Computed values

formula; symmetry; functional; remark; result
ZnCu3Ag2; P4/mmm; DFT (r2SCAN); -; calculated band gap 0.0 eV
AuAg3La2Si4; C222; PET-OMat-S (machine-learned potential); -; "VRH shear modulus G 51.88 GPa; Young's modulus (Voigt–Reuss–Hill average) 131.9 GPa; frequency of the highest optical mode at Γ in the computed cell 409.9 1/cm; ΔE_mix vs. I4/mmm LaAg2Si2 and I4/mmm LaAu2Si2 -5.966 meV/atom; Hill-averaged Poisson ratio 0.271; longitudinal sound velocity vl (polycrystalline) 4.653 km/s"
NbMg4O5; I4/m; PET-OMat-S (machine-learned potential); -; K0 142 GPa
Rh3Si; I4/mcm; MS-PBEl; doubtful: it includes the strain energy of another functional's geometry; E_form -0.5 eV per atom